First-principles data

| formula | case | theory | remark | Ir 4f7/2 binding energy (referenced to the Fermi level, calibrated to one measured line) [eV] | Ir 4f7/2 CLS relative to the substrate component [eV] | Ir 4f7/2 XPS shift due to initial-state effects, measured from the substrate's own peak [eV] | screening component of the substrate-referenced iridium 4f7/2 binding-energy shift [eV] |
|---|---|---|---|---|---|---|---|
| (111) surface of iridium with 25% of its fcc hollows occupied by oxygen in a 2×2 superstructure | surface Ir atom (bonded to 9 Ir, and to O of the adsorbate; 1.2 Å below the adsorbate-free surface's top heavy atom) beside reacted HCHO (split into CHO (on Ir and O) and H (on Ir)), at a coverage of 0.98/nm² | r2SCAN ΔSCF on r2SCAN+rVV10 geometries | other products may be lower | 60.61 | -0.20 | -0.24 | 0.04 |